## Al4CuRu [P4/mmm], neutral Al vacancy defect, 24-atom cell
r2SCAN results
mean outward shift of the defect site's first shell of neighbours: -0.065 Å
largest shift of a host atom: 0.348 Å

## K2ClBr [R-3m], (11-20) slab, 6.8 Å film
PBE+D3(BJ) results
theoretical smallest direct gap: 3.862 eV

## RuGe2, (111) film, about 14 Å thick, with Ir for the outermost Ge
LDA (VWN) results
density of states within about 0.2 eV of the Fermi level: 0.891 states/eV per atom

## hafnium nitride (HfN) [P6_3/mmc], (10-10) slab, 5.5 Å film
PBE results
mean distance to the nearest neighbour: 2.182 Å
distance between the film's outermost nuclei: 4.017 Å
shortest distance between two atoms: 2.162 Å

## VWS4 [P-6m2], neutral S vacancy defect (next to 3 W), 24-atom cell
r2SCAN results
density of states within about 0.4 eV of the Fermi level: 0.210 states/eV per atom
spin polarisation near the Fermi level: -38.08 %
net spin moment of the cell: 3.722 μB
largest spin moment on one atom: 0.851 μB

## Hf3CN2 [I4/mmm], (110) slab, 9.2 Å film
rev-vdW-DF2 results
remark: doubtful: it includes the strain energy of another functional's geometry
surface energy: 1.94 J/m²

## BiSbS3 [R3m], atomically thin sheet, 2 layers
LDA (VWN) results
theoretical smallest direct gap: 0.517 eV

## FeB-type hafnium monosilicide [Pnma], neutral Si vacancy defect, 32-atom cell, Si-rich
PET-OMAD-S (machine-learned potential) results
defect formation energy: 2.25 eV

## Sn4S5Se3 [P3m1], Sn-site Sb (site 2 of 4), 1 in 12
PBE+D3(BJ) results
theoretical gap between filled and empty levels: 0.000 eV

## HgGeSb2 [R3m], (11-20) slab, 9.0 Å film
PBEsol results
remark: doubtful
density of states within about 0.2 eV of the Fermi level: 0.219 states/eV per atom

## VAsO5 [Pmn21]
optB88-vdW results
remark: doubtful: it includes the strain energy of another functional's geometry
energy of formation: -1.66 eV per atom

## PtCu2 [I4/mmm]
PET-OMat-S (machine-learned potential) results
energy of formation: -0.12 eV per atom

## Co3S4 [I41/amd]
r2SCAN results
density of states within about 0.4 eV of the Fermi level: 0.661 states/eV per atom

## rhombohedral perovskite potassium niobate, Nb-site Ta, 1 in 7
HSE06@PBE results
theoretical widest gap near the Fermi level: 4.105 eV
theoretical gap between filled and empty levels: 4.105 eV

## WTa2Si6 [C222], (001) slab, 6.5 Å film
PBE results
remark: doubtful: it includes the strain energy of another functional's geometry
surface energy: 2.20 J/m²

## SnGe4Se2Te3 [Cm]
PBEsol results
volume: 25.2 Å³ per atom